{"formula": "an isolated pair of neutral Zr and Te atoms", "case": "lowest electronic state found, positive if the Te end is positive", "xc": "scalar-relativistic r2SCAN", "dipole moment (0.8 Å apart) [D]": -3.53, "dipole moment (0.9 Å apart) [D]": -3.67, "dipole moment (1 Å apart) [D]": -3.60, "dipole moment (1.1 Å apart) [D]": -3.14, "dipole moment (1.2 Å apart) [D]": 0.01, "dipole moment (1.3 Å apart) [D]": -0.26}
{"formula": "gaseous As(SiH3)Cl2", "xc": "PBE0-D3(BJ)", "dipole moment [D]": 2.15, "HOMO energy [eV]": -7.45, "calculated HOMO-LUMO gap [eV]": 5.55, "zero-point energy [kJ/mol]": 72.5, "standard entropy at 298 K [J/(mol K)]": 361, "harmonic wavenumber of the strongest infrared band [cm-1]": 851}
{"formula": "gaseous IrH(EtCp)I", "xc": "ωB97X-D3(BJ)", "dipole moment [D]": 5.84}
{"formula": "beryllium–krypton neutral-atom pair in isolation", "case": "lowest electronic state found, positive if the Kr end is positive", "xc": "scalar-relativistic r2SCAN", "dipole moment (0.1 Å apart) [D]": 0.66, "dipole moment (0.125 Å apart) [D]": 0.48, "dipole moment (0.15 Å apart) [D]": 0.31, "dipole moment (0.2 Å apart) [D]": 0.16, "dipole moment (0.25 Å apart) [D]": 0.28, "dipole moment (0.3 Å apart) [D]": -0.04}
{"formula": "gaseous CFBr", "case": "name: bromofluoromethylene", "xc": "ωB97M-V without VV10//ωB97X-D3(BJ)", "dipole moment [D]": 0.69, "mean static electronic polarizability [Å³]": 5.68}
{"formula": "bromine–rubidium neutral-atom pair in isolation", "case": "lowest electronic state found, positive if the Rb end is positive", "xc": "scalar-relativistic r2SCAN", "dipole moment (0.7 Å apart) [D]": 1.11, "dipole moment (0.8 Å apart) [D]": 1.16, "dipole moment (0.9 Å apart) [D]": 1.15, "dipole moment (1 Å apart) [D]": 1.08, "dipole moment (1.1 Å apart) [D]": 0.07, "dipole moment (1.2 Å apart) [D]": 0.24}
{"formula": "gaseous Ru(CO)3(OH2)", "case": "name: aquatricarbonylruthenium", "xc": "ωB97M-V without VV10//ωB97X-D3(BJ)", "dipole moment [D]": 5.64}
{"formula": "gaseous WOF4(NHMe2)", "xc": "PBE0-D3(BJ)", "dipole moment [D]": 5.03, "HOMO energy [eV]": -8.85, "calculated HOMO-LUMO gap [eV]": 5.80, "zero-point energy [kJ/mol]": 286.7, "standard entropy at 298 K [J/(mol K)]": 445, "harmonic wavenumber of the strongest infrared band [cm-1]": 664}
{"formula": "an isolated pair of neutral Ne and Re atoms", "case": "lowest electronic state found, positive if the Re end is positive", "xc": "scalar-relativistic r2SCAN", "dipole moment (2 Å apart) [D]": -2.37, "dipole moment (2.2 Å apart) [D]": -1.78, "dipole moment (2.4 Å apart) [D]": -1.34, "dipole moment (2.6 Å apart) [D]": -0.99, "dipole moment (2.8 Å apart) [D]": -0.72, "dipole moment (3 Å apart) [D]": -0.51}
{"formula": "gaseous SeH(OEt)", "xc": "PBE0-D3(BJ)", "dipole moment [D]": 1.42, "HOMO energy [eV]": -6.72, "calculated HOMO-LUMO gap [eV]": 5.59, "zero-point energy [kJ/mol]": 204.1, "standard entropy at 298 K [J/(mol K)]": 329, "harmonic wavenumber of the strongest infrared band [cm-1]": 1081}
{"formula": "nickel–indium neutral-atom pair in isolation", "case": "lowest electronic state found, positive if the In end is positive", "xc": "scalar-relativistic r2SCAN", "dipole moment (1.3 Å apart) [D]": -0.90, "dipole moment (1.4 Å apart) [D]": 0.74, "dipole moment (1.5 Å apart) [D]": 0.61, "dipole moment (1.6 Å apart) [D]": 0.44, "dipole moment (1.8 Å apart) [D]": 0.08, "dipole moment (2 Å apart) [D]": -0.28}
{"formula": "gaseous InFBr2", "case": "name: dibromofluoroindium", "xc": "ωB97M-V without VV10//ωB97X-D3(BJ)", "dipole moment [D]": 1.43}